Computed values

Q: What does DFT (r2SCAN) give for the (10-1) surface of SrCaLaBiO6 (Pc)?
A: The surface formation energy is 1.15 J/m2.

Q: What does DFT (r2SCAN) give for the (111) surface of SrSc$_2$Te$_4$ (Pnma)?
A: The surface formation energy is 0.55 J/m2.

Q: What does DFT (r2SCAN) give for the (331) surface of ordered W$_{0.25}$Mo$_{0.75}$ (Fm$\bar{3}$m)?
A: The surface formation energy is 3.35 J/m2.

Task: estimate the r2SCAN+rVV10 result for the (0001) surface of MgZn$_2$As$_2$ (P$\bar{3}$m1).
Answer: surface formation energy 0.71 J/m2

Task: estimate the r2SCAN+rVV10 result for the (010) surface of P (P$\bar{1}$).
Answer: surface formation energy 0.15 J/m2

Task: estimate the DFT (r2SCAN) result for the (110) surface of Cd$_2$ZrO$_4$ (C2/m) (remark: perhaps lowered by a distortion).
Answer: surface formation energy 0.69 J/m2

Q: What does r2SCAN+rVV10 give for the (10$\bar{1}$3) surface of AlSiTe$_3$ (P$\bar{3}$1m)?
A: The surface formation energy is 0.25 J/m2.

Task: estimate the r2SCAN+rVV10 result for the (100) surface of Na5WO4N (Cmc21).
Answer: surface formation energy 0.86 J/m2